Computed values

formula, space group, case, functional, Seebeck coefficient with 10¹⁹ electrons per cm³ at 900 K from the bands alone [μV/K], conductivity mass with 10¹⁹ electrons per cm³ at 900 K [mₑ], complexity factor with 10¹⁹ electrons per cm³ at 900 K, peak power factor with electrons at 900 K for 10 fs [μW/(cm K²)], peak power factor with electrons at 900 K for 10 fs along the best axis [μW/(cm K²)], ratio of the best axis's peak power factor with electrons at 900 K to the worst axis's at that doping
TlBiS4, Ibca, "temperature: 900, bands: hse06, doping: 19", "Boltzmann transport at a constant relaxation time (r2SCAN's bands fitted to HSE06's, with spin-orbit coupling)", -366, 0.48, 2.2, 26.9, 31.6, 1.4
AgCu3O2, R-3m, "temperature: 900, bands: hse06, doping: 19", "Boltzmann transport at a constant relaxation time (r2SCAN's bands fitted to HSE06's, with spin-orbit coupling)", -471, 1.10, 1.3, 26.2, 32.6, 1.4
TlCuO, I41/a, "temperature: 900, bands: hse06, doping: 19", "Boltzmann transport at a constant relaxation time (r2SCAN's bands fitted to HSE06's, with spin-orbit coupling)", -311, 0.37, 1.0, 13.5, 16.2, 2.0
Sn3As4, P-43m, "temperature: 900, bands: hse06, doping: 19", "Boltzmann transport at a constant relaxation time (r2SCAN's bands fitted to HSE06's, with spin-orbit coupling)", -413, 0.33, 3.9, 64.9, 64.9, 1.0
Ag2AuGe2Si3P6, I-42m, "temperature: 900, bands: hse06, doping: 19", "Boltzmann transport at a constant relaxation time (r2SCAN's bands fitted to HSE06's, with spin-orbit coupling)", -391, 0.39, 2.9, 36.6, 37.5, 1.1